## HfMoN2F2 (P-4m2)
TPSS results
mean atomic volume: 11.0 Å^3/atom

## HfNb2VC4 (R3m), -1% biaxial strain in the (0001) plane
DFT (PBE) results
mean atomic volume: 10.9 Å^3/atom

## YAlSe3 (No. 194)
DFT (PBE) results
remark: doubtful: it includes the strain energy of another functional's geometry
relative energy vs. the Imma polymorph: -54.53 meV atom⁻¹

## fluorite-type cobalt disilicide, +2.4% [111] uniaxial strain
DFT (PBE) results
minimum optical phonon frequency ω_min at the Γ point (imaginary modes negative): 307.9 cm-1

## cadmium selenite (No. 62), +2.4% equibiaxial strain in (010)
DFT (PBEsol) results
distance from Se to its farthest first-shell neighbor: 1.740 Å
lattice strain Δd/d_0 of the (010) planes: -2.788 %

## WSeTe, sheet, ε_xx = +1%, other strain components zero, x ∥ shortest lattice vector
DFT (PBEsol) results
conduction band minimum below the vacuum level: 3.49 eV

## In3Ga3N4As2 (No. 156), +1% equibiaxial strain in (10-10)
DFT (PBEsol) results
DOS within ~0.4 eV of E_F: 0.086 states/eV per atom

## NbGeO4 (P2/c)
MACE-MPA-0 (machine-learned potential) results
minimum optical phonon frequency ω_min at the Γ point (imaginary modes negative): -69.50 cm-1

## K4AlTaCl12 (No. 166)
MACE-MPA-0 (machine-learned potential) results
remark: doubtful: it relaxed to a cell whose proportions differ from the given one's by over 8%
minimum optical phonon frequency ω_min at the Γ point (imaginary modes negative): -43.31 cm-1

## ordered Ge0.5Si2.5N4 (No. 6), -1.2% equibiaxial strain in (010)
GFN1-xTB (tight binding) results
mean atomic volume: 11.4 Å^3/atom

## delta1-molybdenum mononitride, +2.4% equibiaxial strain in (0001)
r2SCAN meta-GGA results
remark: without LO-TO splitting
maximum zone-center phonon frequency (no LO-TO splitting): 480 cm-1

## Hf3ZrS5Se3 (Pm)
PBE+D3(BJ) results
unit cell dimension a: 6.315 Å
unit-cell parameter b: 3.652 Å
unit-cell parameter c: 11.76 Å
density ρ: 6.268 g/cm^3
avg. NN distance r_NN: 2.567 Å
angle β between the conventional lattice vectors a and c: 90.03 deg

## HfSnSe4, sheet
DFT (PBEsol) results
heat of formation: -0.77 eV per atom

## GeGa2Te4 (R-3m), at 4.5 GPa
r2SCAN+D3(BJ) results
unit cell dimension a: 3.849 Å
density ρ: 7.038 g/cm^3
avg. NN distance r_NN: 2.724 Å
d_min(Ge–first shell): 2.788 Å
distance from Ge to its farthest first-shell neighbor: 2.788 Å
dilatation ΔV/V: -10.58 %

## EuLiO2 (No. 166)
r2SCAN meta-GGA results
remark: doubtful: it includes the strain energy of another functional's geometry
heat of formation: -2.66 eV per atom

## ordered MoS1.5Te0.5 (No. 156), -1.5% [0001] uniaxial strain
PBE+D3(BJ) results
minimum optical phonon frequency ω_min at the Γ point (imaginary modes negative): 38.31 cm-1